Compound & System & Method & Remark & Electric quadrupole coupling constant C_Q of the O-17 nucleus [MHz] \\
\hline
low-density amorphous structure of InGaZnO4 at 5.53 grams per cubic centimetre & O atom (bonded to 1 Ga and 2 Zn at 1.80 to 1.98 Å), defect-free, quenched sample 7 & LAK on r2SCAN geometries & such values missed their lab check; a learned potential made the glass & 3.59 \\
amorphous indium gallium zinc oxide with an atomic ratio of In:Ga:Zn = 3:1:2 & O atom (bonded to 3 In and 1 Zn; 3.88 Å from the defect) at interstitial H (charge -1; as a hydroxyl; nearest metals Zn at 2.3 Å, In at 2.4 Å, In at 2.7 Å, In at 2.8 Å and In at 3.0 Å) & LAK on r2SCAN geometries & such values missed their lab check; a learned potential made the glass; metals trap two of the electrons, and in HSE06 such forms are almost never as stable as charge +1; includes a lasting rearrangement of the glass & -1.97 \\